Simulation summary

wurtzite GaN with Lu on 8.33% of the cation sites, (0001) film at +1% biaxial strain, one quasi-random Ga44Lu4N48 cell, uniform polarization reversal through the layered hexagonal structure
functional: DFT (PBEsol)
remark: the same calculation in r2SCAN+rVV10 missed its lab check; real films switch at far lower fields
intrinsic switching field from the maximum slope of the energy path, forward: 35.8 MV/cm
theoretical intrinsic coercivity from the steepest slope of the polarization-reversal path, backward: 35.8 MV/cm

CH3CH2CH3 adsorbed on Si-terminated tetragonal MoSi2(112)
functional: detailed balance with unit sticking on rev-vdW-DF2
remark: this method missed its lab check on binding energies
log10 of the desorption rate constant in s⁻¹ at 200 °C: 12.1
log10 of the desorption rate constant in s⁻¹ at 300 °C: 12.5
log10 of the desorption rate constant in s⁻¹ at 400 °C: 12.7

HCl adsorbed on a free sheet of graphene, coverage 0.77 per nm², intact
functional: rev-vdW-DF2//r2SCAN+rVV10
remark: not checked against measurements
binding energy to the surface (negative if bound): -0.15 eV

amorphous InGaZnO4 cooled from the melt at 270 K/ps, Ga atom (bonded to 4 O at 1.80 to 1.92 Å) (the higher in coupling of 2 such), melt-quench model no. 2, without defects
functional: LAK on r2SCAN geometries
remark: such values missed their lab check; a learned potential made the glass
⁷¹Ga quadrupole coupling constant (C_Q): 16.7 MHz

shorted MIM capacitor with a wurtzite GaN(0001) dielectric and Mo(110) electrodes, 8-cation-layer monodomain film, abrupt interfaces, body-centered cubic molybdenum strained to match
functional: r2SCAN+rVV10
remark: not checked against measurements; a band edge is near the Fermi level in r2SCAN+rVV10, so carriers may spill into the film
out-of-plane E-field in the film (negative if depolarizing): 6.3 MV/cm

As DB (neighbors: 2 Ga, 1 Al) near the Al2O3/GaAs(001) interface (As-terminated GaAs), 1.0 Å into the GaAs from interface 2, the lower As-terminated (001) face of GaAs against Al2O3, total charge 0, reaction: among the atoms of As• + HF, a step that breaks As-H and Al-F and forms As-H and Al-F
functional: RPBE
remark: one path at one site in one model; an end point may not be fully relaxed; not checked against measurements
energy of the initial state relative to the neutral passivated site alone and a free H atom: -2.64 eV
energy of the final state relative to the neutral passivated site alone and a free H atom: -1.61 eV

reaction AlH2(Cp)* → AlH2* + (Cp)* on Al-terminated γ-TiAl(110)
functional: rev-vdW-DF2
length of the breaking Al-C bond in the transition state: 2.46 Å
ν_imag of the transition state (magnitude, slab frozen): 62 cm-1
q_Bader(ads) at the TS: -1.17 e
zero-point vibrational energy correction to the forward reaction barrier: -0.06 eV

lone Re ad-atom on W(110)
functional: transition-state theory on r2SCAN+rVV10
remark: this method missed its lab check on barriers
single-path hopping rate in the most favorable direction at 25 °C: 2.1e-06 s⁻¹
single-path hopping rate in the most favorable direction at 100 °C: 0.0082 s⁻¹
single-path hopping rate in the most favorable direction at 250 °C: 100 s⁻¹
single-path hopping rate in the most favorable direction at 400 °C: 19000 s⁻¹

Ir(111), with a quarter layer of O in fcc hollows (2×2), C atom (bonded to 3 F and C; one of 2 alike) of intact adsorbed hexafluoroacetylacetone (enol), coverage 0.98 per nm²
functional: RPBE ΔSCF on r2SCAN+rVV10 geometries
remark: its lab check passed, but had no case like this; a bond of the surface opens
C 1s binding energy (referenced to the Fermi level, calibrated to one measured line): 291.28 eV

a 2-atom Al cluster on Si(111), with one CH3 on each top Si atom, lowest form found, unreacted with the surface
functional: HSE06+D3(BJ)//r2SCAN+rVV10
remark: the same calculation in r2SCAN+rVV10 missed its lab check
−E_form per atom of the adsorbed cluster, relative to isolated adatoms (positive = stable): 0.74 eV
single-atom removal energy, referenced to an isolated adatom on the surface: 1.49 eV
cohesive energy per atom of the adsorbed cluster, including its bonding to the surface, vs. free atoms (positive = bound): 1.10 eV

the gas-phase dissociative ionization e⁻ + SiH3(nPr) → SiH3 + nPr⁺ (rearranged) + 2 e⁻
functional: B2GP-PLYP-D3(BJ)//ωB97X-D3(BJ)
remark: not checked against measurements
thermochemical reaction threshold ΔE(0 K): 10.72 eV

the reaction RhCl3* + H* → RhCl2* + HCl* on Rh(111)
functional: RPBE//rev-vdW-DF2
remark: only an estimate, as no saddle converged; the top lies below the separated reactants or products
activation energy relative to the separately adsorbed reactants: 0.98 eV

Hf atom adsorbed on free-standing graphene containing a divacancy with 4 N-for-C substitutions around its edge
functional: HSE06+rVV10 on r2SCAN+rVV10 geometries
remark: not checked against measurements; leaving the opening costs more
activation energy for penetration of the sheet from the site where it lands: 1.37 eV

the gas-phase abstraction Rh(acac)(cod) + OH → Rh(CH3C(O)CHC(CH2)O)(cod) + H2O, acac: acetylacetonate, cod: 1,5-cyclooctadiene
functional: ωB97M-V//ωB97X-D3(BJ)
remark: this method missed its lab check on transition metals' reaction enthalpies
Δ_rH(298 K): -94.0 kJ/mol
reaction Gibbs energy Δ_rG at 100 °C and 1 bar: -97.1 kJ/mol
reaction Gibbs energy Δ_rG at 200 °C and 1 bar: -98.3 kJ/mol
reaction Gibbs energy Δ_rG at 300 °C and 1 bar: -99.6 kJ/mol
reaction Gibbs energy Δ_rG at 400 °C and 1 bar: -101.0 kJ/mol

aqueous-phase scission of the silicon–oxygen bond in Si(OH)F2-OSiH3 (a molecular model for SiO2) by the F⁻ ion, no further explicit waters, etchant at 1 mol/L, associative path
functional: ωB97M-V/SMD//B3LYP-D4
remark: this method missed its lab check; with so few waters the separated reactants lie too high, so the etchant seems too reactive
Gibbs free energy of the reactant complex relative to the separated reactants at 25 °C: -59.6 kJ/mol
G(TS1) − G(separated reactants) for Si–F bond formation with H transfer at 25 °C: -33.6 kJ/mol
free energy of the adduct intermediate relative to the isolated reactants at 25 °C: -96.4 kJ/mol
Gibbs free energy of TS2 (Si–O bond cleavage with H transfer) relative to the separated reactants at 25 °C: -3.1 kJ/mol
Gibbs energy ΔG of the post-reactive complex relative to the reactants at infinite separation (25 °C): -51.4 kJ/mol

substrate-free HfO2 film 6 cation layers thick, cut parallel to the (001) plane of the monoclinic P21/c crystal, H2O uptake: 3 per 26 Å² per face
functional: one-shot HSE06 on r2SCAN+rVV10 orbitals and geometries
remark: not checked against measurements; some molecules are loosely bound and turn easily; sensitive to the arrangement of H; the k-mesh can miss a band edge
electron affinity from the bulk CBM, averaged over both surfaces: 1.99 eV